We ran vdW-DF3-opt1 on Pt$_2$CoAl$_3$ intermetallic [P4/mmm] and found that its average volume per atom is 13.3 Å^3/atom. When SrInN [P4/nmm] is calculated with GGA-PBEsol, the average volume per atom is 20.3 Å^3/atom.